{"compound": "WRuO4", "space_group": "P-421m", "method": "GGA-PBEsol", "lattice constant a [Å]": 4.758, "lattice constant c [Å]": 5.669, "density [g/cm³]": 9.028, "mean distance to the nearest neighbour [Å]": 1.932, "shortest distance between two atoms [Å]": 1.890}
{"compound": "tetragonal SrHfSb2Te2", "space_group": "P4mm, no. 99", "system": "substitutional Sn impurity at the Sb site, 1 out of 8", "method": "r²SCAN", "lattice constant a [Å]": 4.248, "lattice constant c [Å]": 9.491, "mean distance from the doped site to its 6 nearest neighbours [Å]": 3.058, "change in volume per atom [%]": -0.242}
{"compound": "YAl3O6", "space_group": "C2/m", "method": "GGA-PBE", "lattice constant a [Å]": 10.80, "lattice constant b [Å]": 3.291, "lattice constant c [Å]": 6.942}
{"compound": "orthorhombic Sr3AlAs3", "space_group": "Cmce, no. 64", "system": "substitutional Hg impurity at the Al site, 1 out of 4", "method": "r²SCAN", "lattice constant a [Å]": 19.42, "lattice constant b [Å]": 6.583, "lattice constant c [Å]": 12.82, "mean distance from the doped site to its 4 nearest neighbours [Å]": 2.698, "change in volume per atom [%]": 1.402}
{"compound": "tetragonal Th2SbO2I", "space_group": "P4mm, no. 99", "method": "GGA-PBEsol", "lattice constant a [Å]": 4.129, "lattice constant c [Å]": 7.531}
{"compound": "monoclinic CaCdBi4O12", "space_group": "Pm, no. 6", "method": "GGA-PBEsol", "lattice constant a [Å]": 5.567, "lattice constant b [Å]": 8.011, "lattice constant c [Å]": 5.781}
{"compound": "trigonal ZrSSe", "space_group": "P3m1, no. 156", "method": "rev-vdW-DF2", "lattice constant a [Å]": 3.711, "lattice constant c [Å]": 6.003, "density [g/cm³]": 4.690, "mean distance to the nearest neighbour [Å]": 2.608, "mean spacing of the layers [Å]": 6.003}
{"compound": "triclinic ordered Ge0.1Si0.9", "space_group": "P1, no. 1", "method": "GGA-PBEsol", "lattice constant a [Å]": 3.864, "lattice constant b [Å]": 3.864, "lattice constant c [Å]": 15.91}
{"compound": "trigonal ordered CdS0.5Se0.5", "space_group": "P3m1, no. 156", "system": "substitutional As impurity at the S site (site 2 of 2), 12.5% As doping", "method": "GGA-PBEsol", "lattice constant a [Å]": 4.211, "lattice constant c [Å]": 13.88, "mean distance from the doped site to its 4 nearest neighbours [Å]": 2.583, "change in volume per atom [%]": 0.625}
{"compound": "trigonal AuCuSnBi", "space_group": "P3m1, no. 156", "method": "r²SCAN", "lattice constant a [Å]": 4.388, "lattice constant c [Å]": 5.335, "density [g/cm³]": 10.98, "mean distance to the nearest neighbour [Å]": 2.707, "shortest distance between two atoms [Å]": 2.602}
{"compound": "TaNbP2", "space_group": "P-6m2", "method": "GGA-PBE", "lattice constant a [Å]": 3.322, "lattice constant c [Å]": 6.683}
{"compound": "hexagonal HfMoN2", "space_group": "P-6m2, no. 187", "method": "GGA-PBEsol", "lattice constant a [Å]": 2.976, "lattice constant c [Å]": 5.498}
{"compound": "trigonal ordered Sn0.3125Ge0.6875", "space_group": "P3m1, no. 156", "system": "substitutional Bi impurity at the Sn site (site 4 of 5), 6.67% Bi doping", "method": "GGA-PBEsol", "lattice constant a [Å]": 4.208, "lattice constant c [Å]": 27.73, "mean distance from the doped site to its 4 nearest neighbours [Å]": 2.733, "change in volume per atom [%]": 0.779}
{"compound": "hexagonal Tl2VCS", "space_group": "P-6m2, no. 187", "method": "LDA", "lattice constant a [Å]": 3.422, "lattice constant c [Å]": 9.236, "density [g/cm³]": 8.933, "mean distance to the nearest neighbour [Å]": 2.422, "shortest distance between two atoms [Å]": 1.976}
{"compound": "trigonal Ga4Al4P7As", "space_group": "P3m1, no. 156", "method": "GGA-PBEsol", "lattice constant a [Å]": 3.866, "lattice constant c [Å]": 25.44}
{"compound": "rhombohedral ordered GaP0.2As0.8", "space_group": "R3m, no. 160", "system": "substitutional Zn impurity at the Ga site (site 3 of 5), 1 out of 15", "method": "GGA-PBE", "lattice constant a [Å]": 4.019, "lattice constant c [Å]": 49.40, "mean distance from the doped site to its 4 nearest neighbours [Å]": 2.436, "change in volume per atom [%]": -0.291}
{"compound": "InGaAlP3", "space_group": "C2221", "system": "Cd substituting for Ga, 1 in 4", "method": "GGA-PBEsol", "lattice constant a [Å]": 5.580, "lattice constant b [Å]": 16.99, "lattice constant c [Å]": 5.622, "mean distance from the doped site to its 4 nearest neighbours [Å]": 2.507, "change in volume per atom [%]": 1.549}
{"compound": "rhombohedral ordered Mg0.5Zn0.5Se", "space_group": "R3m, no. 160", "method": "GGA-PBEsol", "lattice constant a [Å]": 4.085, "lattice constant c [Å]": 20.11, "density [g/cm³]": 4.245, "mean distance to the nearest neighbour [Å]": 2.472, "mean distance from Se to its 4 nearest neighbours [Å]": 2.506}
{"compound": "cubic mercury telluride (HgTe)", "space_group": "F-43m, no. 216", "method": "GGA-PBE", "lattice constant a [Å]": 6.656, "density [g/cm³]": 7.392, "mean distance to the nearest neighbour [Å]": 2.882, "shortest distance between two atoms [Å]": 2.882, "lab value": "a = 6.45 Å (cF8), density 8.17 g/cm³"}
{"compound": "Ga5AlAsSb5", "space_group": "Cm", "method": "GGA-PBE", "lattice constant a [Å]": 16.12, "lattice constant b [Å]": 4.337, "lattice constant c [Å]": 10.35, "β of the conventional cell [°]": 105.9}
{"compound": "matlockite-type SrFCl", "system": "substitutional S impurity at the Cl site, 1 out of 8", "method": "r²SCAN", "lattice constant a [Å]": 4.125, "lattice constant c [Å]": 7.047, "mean distance from the doped site to its 13 nearest neighbours [Å]": 3.280, "change in volume per atom [%]": 0.798}
{"compound": "trigonal Ga2Al2N3P", "space_group": "P3m1, no. 156", "method": "GGA-PBEsol", "lattice constant a [Å]": 3.289, "lattice constant c [Å]": 10.96}
{"compound": "cubic ordered Ga0.25Al0.75N", "space_group": "P-43m, no. 215", "system": "substitutional S impurity at the N site, 1 out of 16", "method": "GGA-PBEsol", "lattice constant a [Å]": 4.465, "mean distance from the doped site to its 4 nearest neighbours [Å]": 2.253, "change in volume per atom [%]": 3.875}
{"compound": "tetragonal HfNi2Si2", "space_group": "I4/mmm, no. 139", "system": "(001) biaxial strain, ε∥ = -1.6%", "method": "GGA-PBE", "lattice constant a [Å]": 3.692, "lattice constant c [Å]": 9.853}